First-principles data

ωB97M-V//PBE0-D3(BJ) gives the gas-phase reaction SnCl(OiPr)3 → Sn(OiPr)3 + Cl a bond dissociation enthalpy, ΔH_298 of 373.2 kJ mol⁻¹, a ΔGr at 298 K and 1 bar of 335 kJ mol⁻¹, a ΔGr at 500 K and 1 bar of 308 kJ mol⁻¹ and a ΔGr at 700 K and 1 bar of 280 kJ mol⁻¹.
ωB97M-V//PBE0-D3(BJ) predicts that the gas-phase reaction BHEt2 → BHEt + Et (remark: not checked against measurements) has a bond dissociation enthalpy, ΔH_298 of 426.8 kJ mol⁻¹, a ΔGr at 298 K and 1 bar of 369 kJ mol⁻¹, a ΔGr at 500 K and 1 bar of 329 kJ mol⁻¹ and a ΔGr at 700 K and 1 bar of 289 kJ mol⁻¹.
PBE0-D3(BJ) gives the gas-phase reaction InCl2(NEtMe) → InCl(NEtMe) + Cl (remark: not checked against measurements) a bond dissociation enthalpy, ΔH_298 of 356.3 kJ mol⁻¹ and an entropy of reaction at 298 K and 1 bar of 157 J/(mol K).
ωB97M-V//PBE0-D3(BJ) predicts that the gas-phase reaction SbMe2(NHMe) → SbMe2 + NHMe (remark: not checked against measurements) has a bond dissociation enthalpy, ΔH_298 of 244.7 kJ mol⁻¹, a ΔGr at 298 K and 1 bar of 194 kJ mol⁻¹, a ΔGr at 500 K and 1 bar of 158 kJ mol⁻¹ and a ΔGr at 700 K and 1 bar of 124 kJ mol⁻¹.
CCSD(T)//PBE0-D3(BJ) predicts that the gas-phase reaction AsCl2(hmds) → AsCl2 + hmds (hmds: bis(trimethylsilyl)amido) (remark: not checked against measurements) has a bond dissociation enthalpy, ΔH_298 of 317.7 kJ mol⁻¹.
CCSD(T)//PBE0-D3(BJ) gives the gas-phase reaction ZnCl2(py) → ZnCl2 + pyridine (py: pyridine) (remark: not checked against measurements) a bond dissociation enthalpy, ΔH_298 of 113.5 kJ mol⁻¹.
ωB97M(2)//PBE0-D3(BJ) predicts that the gas-phase reaction ZrI3 → ZrI2 + I (remark: not checked against measurements; a ground state's spin is unsure) has a bond dissociation enthalpy, ΔH_298 of 361.0 kJ mol⁻¹.
ωB97M-V//PBE0-D3(BJ) predicts that the gas-phase reaction AuMe(CO) → AuMe + CO (remark: this method missed its lab check) has a bond dissociation enthalpy, ΔH_298 of 134.8 kJ mol⁻¹, a ΔGr at 298 K and 1 bar of 92 kJ mol⁻¹, a ΔGr at 500 K and 1 bar of 61 kJ mol⁻¹ and a ΔGr at 700 K and 1 bar of 32 kJ mol⁻¹.
ωB97M(2)//PBE0-D3(BJ) gives the gas-phase reaction GeMe3(dmae) → GeMe3 + dmae (dmae: 2-dimethylaminoethoxo) (remark: not checked against measurements) a bond dissociation enthalpy, ΔH_298 of 397.8 kJ mol⁻¹.
ωB97M-V//PBE0-D3(BJ) predicts that the gas-phase reaction ZrCl3(OPh) → ZrCl3 + OPh (remark: not checked against measurements) has a bond dissociation enthalpy, ΔH_298 of 407.4 kJ mol⁻¹, a ΔGr at 298 K and 1 bar of 360 kJ mol⁻¹, a ΔGr at 500 K and 1 bar of 325 kJ mol⁻¹ and a ΔGr at 700 K and 1 bar of 290 kJ mol⁻¹.
r2SCAN-D4//PBE0-D3(BJ) predicts that the gas-phase reaction Ru(acac)2(CO)2 → Ru(acac)2(CO) + CO (acac: acetylacetonato) (remark: this method missed its lab check) has a bond dissociation enthalpy, ΔH_298 of 197.9 kJ mol⁻¹.
CCSD(T)//PBE0-D3(BJ) predicts that the gas-phase reaction SnCl3(OtBu) → SnCl2(OtBu) + Cl has a bond dissociation enthalpy, ΔH_298 of 351.9 kJ mol⁻¹.
CCSD(T)//PBE0-D3(BJ) gives the gas-phase reaction AlMe2Et → AlMeEt + Me (remark: not checked against measurements) a bond dissociation enthalpy, ΔH_298 of 343.7 kJ mol⁻¹.
CCSD(T)//PBE0-D3(BJ) predicts that the gas-phase reaction TeMeCl → TeMe + Cl (remark: spin-orbit coupling is treated only roughly) has a bond dissociation enthalpy, ΔH_298 of 250.2 kJ mol⁻¹.
ωB97M(2)//PBE0-D3(BJ) predicts that the gas-phase reaction ReI → Re + I (remark: a ground state's spin is unsure) has a bond dissociation enthalpy, ΔH_298 of 202.8 kJ mol⁻¹.
CCSD(T)//PBE0-D3(BJ) gives the gas-phase reaction MgCp2(thf) → MgCp2 + THF (thf: tetrahydrofuran) (remark: not checked against measurements) a bond dissociation enthalpy, ΔH_298 of 32.3 kJ mol⁻¹.
ωB97M-V//PBE0-D3(BJ) predicts that the gas-phase reaction W(OEt)6 → W(OEt)5 + OEt (remark: not checked against measurements) has a bond dissociation enthalpy, ΔH_298 of 297.6 kJ mol⁻¹, a ΔGr at 298 K and 1 bar of 234 kJ mol⁻¹, a ΔGr at 500 K and 1 bar of 189 kJ mol⁻¹ and a ΔGr at 700 K and 1 bar of 145 kJ mol⁻¹.
PBE0-D3(BJ) gives the gas-phase reaction Co(acac)(CO)2 → Co(acac)(CO) + CO (acac: acetylacetonato) (remark: this method missed its lab check; a ground state's spin is unsure) a bond dissociation enthalpy, ΔH_298 of 91.0 kJ mol⁻¹ and an entropy of reaction at 298 K and 1 bar of 141 J/(mol K).
CCSD(T)//PBE0-D3(BJ) gives the gas-phase reaction Hf(OMe)4(C2H4) → Hf(OMe)4 + C2H4 (remark: not checked against measurements; a ligand is only loosely held) a bond dissociation enthalpy, ΔH_298 of 10.3 kJ mol⁻¹.
CCSD(T)//PBE0-D3(BJ) predicts that the gas-phase reaction Ru(CO)4(PEt3) → Ru(CO)4 + PEt3 has a bond dissociation enthalpy, ΔH_298 of 197.4 kJ mol⁻¹.
ωB97M-V//PBE0-D3(BJ) predicts that the gas-phase reaction CoCl2(SMe2) → CoCl2 + Me2S (remark: this method missed its lab check) has a bond dissociation enthalpy, ΔH_298 of 87.6 kJ mol⁻¹, a ΔGr at 298 K and 1 bar of 50 kJ mol⁻¹, a ΔGr at 500 K and 1 bar of 24 kJ mol⁻¹ and a ΔGr at 700 K and 1 bar of -3 kJ mol⁻¹.
ωB97M-V//PBE0-D3(BJ) in PySCF gives the gas-phase reaction Ga(NH2)(NMe2)2 → Ga(NMe2)2 + NH2 (remark: not checked against measurements) a bond dissociation enthalpy, ΔH_298 of 375.1 kJ mol⁻¹.
PBE0-D3(BJ) gives the gas-phase reaction TeH(iBu) → TeH + iBu (remark: spin-orbit coupling is treated only roughly) a bond dissociation enthalpy, ΔH_298 of 214.1 kJ mol⁻¹ and an entropy of reaction at 298 K and 1 bar of 158 J/(mol K).
r2SCAN-D4//PBE0-D3(BJ) gives the gas-phase reaction GeF4(SMe2) → GeF4 + Me2S (remark: not checked against measurements) a bond dissociation enthalpy, ΔH_298 of 54.0 kJ mol⁻¹.